First-principles data

Crystal & Space group & System & Theory & Remark & Result \\
\hline
ordered SrSi0.25Ge0.75 & Pmm2 & point defect Al(Ge) (site 1 of 3), site fraction 1/12 & HSE & - & electronic DOS in a window of about ±0.4 eV centered on the Fermi energy 0.253 states/eV per atom \\
CuCd2GaS4 & Cm & (010) surface, 7.8 Å thin film & HSE & - & valence band maximum below the vacuum level 5.85 eV \\
Ni5GaSe8 & I-4m2 & point defect P(Se) (next to 1 Ga and 3 Ni), site fraction 1/16 & AM05 & doubtful: it includes the strain energy of another functional's geometry & substitution energy 0.22 eV \\
Ni4Zn3Ge & I4/mmm & - & HISS & - & electronic DOS in a window of about ±0.2 eV centered on the Fermi energy 0.351 states/eV per atom \\
LaCr2Ge2C & P4/mmm & - & mBEEF & - & calculated energy band gap 0.00 eV \\
ordered Pb3SnTe1.5S2.5 & Cm & - & r²SCAN & - & D_calc 6.949 g/cm³; average nearest-neighbour interatomic distance 2.827 Å; lattice parameter a 26.99 Å; b lattice parameter 4.352 Å; c 8.285 Å; interaxial angle β in the conventional cell 96.26 degrees \\
RuBiAs & P21/c & (010) surface, 9.7 Å thin film & HSE & doubtful: it includes the strain energy of another functional's geometry & surface energy γ 0.86 J/m^2 \\
NbMo3S8 & Cm & two-dimensional structure, layer number N = 1 & HSE12s & - & calculated energy band gap 0.00 eV \\
Au9Cu2Ag & Cmmm & - & HSE & - & calculated energy band gap 0.00 eV \\
NiAg2Cu4 & R3m & (11-20) surface, 5.3 Å thin film & HSE & doubtful: it includes the strain energy of another functional's geometry & surface energy γ 0.95 J/m^2 \\
CaPtGe & Imm2 & (100) surface, 8.6 Å film & r²SCAN & - & surface energy γ 1.14 J/m^2 \\
ordered CsK0.25Rb0.75HgTe & P222 & - & revM06 & doubtful: it includes the strain energy of another functional's geometry & mixing enthalpy with respect to P4222 CsRbHgTe and P4222 CsKHgTe 2.762 meV/atom \\
Nb16CuPt & Cmmm & - & r²SCAN & - & D_calc 9.202 g/cm³; average nearest-neighbour interatomic distance 2.793 Å; lattice parameter a 9.928 Å; b lattice parameter 13.80 Å; c 4.598 Å; mean bond length at the Pt site for 8-fold coordination 2.822 Å \\
HfZrMo & - & thin (100)-oriented layer, approximately 8 Å thick, with Ti on the outermost Zr sites & LDA & - & calculated energy band gap 0.00 eV \\
MgZn2N2 & P-3m1 & (11-20) surface, 8.3 Å thin film & GGA-PBEsol & - & valence band maximum below the vacuum level 4.81 eV \\
BeZn2S3 & Imm2 & (010) surface, 11.0 Å film & r²SCAN & - & calculated energy band gap 3.47 eV \\
PbSnTe2 & R-3m & (11-20) surface, 6.7 Å thin film & HSE & - & work function 4.25 eV \\
BaPbHf2O6 & Amm2 & Ga substituting for Pb, 1 in 4 & r²SCAN+rVV10 & doubtful & calculated widest band gap in the vicinity of the Fermi level 1.570 eV \\
RbYbO2 & R-3m & point defect S(O), site fraction 1/14 & r²SCAN & doubtful & substitution energy 2.32 eV \\
Tl3ClBr2 & C2/m & point defect S(Cl), site fraction 1/5 & HSE & doubtful: this method may have relaxed the cell to another structure than the given one & calculated widest band gap in the vicinity of the Fermi level 2.429 eV \\
1T-platinum(IV) selenide & - & point defect Ti(Pt), site fraction 1/9 & rev-vdW-DF2 & - & electronic DOS in a window of about ±0.4 eV centered on the Fermi energy 0.286 states/eV per atom \\
RbC & Pnma & (010) surface, 11.7 Å thin film & HSE & - & valence band maximum below the vacuum level 3.85 eV \\
Y3Au2Zn & - & (110) film, about 13 Å thick & HSE & - & electronic DOS in a window of about ±0.2 eV centered on the Fermi energy 0.567 states/eV per atom \\
MAX-phase Zr2InN & - & point defect Sc(Zr), site fraction 1/16 & r²SCAN+SOC & - & electronic DOS in a window of about ±0.4 eV centered on the Fermi energy 0.381 states/eV per atom \\
CaAl2O4 & P21/m & Re substituting for Al (site 1 of 2), 1 in 8 & r²SCAN & - & lattice parameter a 5.669 Å; b lattice parameter 3.800 Å; c 7.062 Å; mean dopant–neighbour distance over the 6 closest atoms 2.072 Å; ΔV_atom/V_atom 3.062 % \\
Mg3Y3Rh2Zn & P-62m & (10-10) surface, 6.4 Å thin film & WC & doubtful & electronic DOS in a window of about ±0.2 eV centered on the Fermi energy 0.738 states/eV per atom \\
YAl3O6 & C2/c & - & TM & doubtful: it includes the strain energy of another functional's geometry & E_f -3.26 eV/atom \\
W4Mo3CrC8 & Amm2 & neutral Mo vacancy (site 3 of 3), 32-atom cell, from the pure elements & GGA-PBEsol & - & defect formation energy 6.24 eV \\
Ti4TaRu5 & P4/mmm & (110) surface, 8.7 Å thin film & r²SCAN & - & electronic DOS in a window of about ±0.2 eV centered on the Fermi energy 0.666 states/eV per atom \\
BaSO4 & Pnma & (001) surface, 3.6 Å film & vdW-DF3-opt2 & doubtful: it includes the strain energy of another functional's geometry & surface energy γ 0.51 J/m^2 \\
YNiIn2 & Cmcm & - & GGA-PBEsol & - & E_f -0.51 eV/atom \\
Sc2CF2 & - & neutral point defect V(F) in a sheet, 35 atoms/cell & LDA & doubtful & M_tot per cell 0.002 Bohr magnetons; maximum local spin moment 0.000 Bohr magnetons \\